the reaction Ru(C6H6)(chd)* → Ru(C6H6)* + chd* on Ru(0001) precovered with 1.3 chd per nm² (1.59 nm² cell, chd: 1,3-cyclohexadiene) was studied in rev-vdW-DF2 (remark: this method missed its lab check on clean surfaces' barriers; the search may have missed a lower arrangement of the layer; only an estimate, as no saddle converged), where its activation barrier from the adsorbed reactant equals 3.47 eV and its energy of the transition state relative to the gas-phase reactant equals 2.24 eV. Within rev-vdW-DF2, MoOCl3(ads) → MoCl3(ads) + O(ads) on the Mo(110) surface (remark: this method missed its lab check; it probably has a faster way to split; further bonds break past the saddle) is found to have an activation barrier from the adsorbed reactant of 0.57 eV and an energy of the transition state relative to the gas-phase reactant of -4.80 eV.